{"formula": "Ba2P", "sg": "Fd-3m", "case": "(001) surface, 13.1 Å film", "xc": "MS-PBEl", "work function [eV]": 2.15}
{"formula": "AlNiIrZr", "sg": "F4̄3m", "case": "zinc-on-aluminum substitution, 1 in every 8 substituted", "xc": "PBEsol", "ΔE_sub [eV]": 0.83}
{"formula": "Sn₂BaTe₃", "sg": "P1̄", "xc": "LDA", "remark": "doubtful: it includes the strain energy of another functional's geometry", "formation energy from the elements [eV per atom]": -0.73}
{"formula": "Ga₃In₃P₂As₄", "sg": "P1", "case": "selenium-on-arsenic substitution (site 3 of 4), 1 in every 8 substituted", "xc": "r2SCAN", "lattice constant a [Å]": 4.143, "lattice parameter b [Å]": 7.181, "c lattice constant [Å]": 10.93, "doped-site bond distance d_avg, averaged over the 4 nearest neighbours [Å]": 2.686, "relative change in mean atomic volume [%]": 1.660}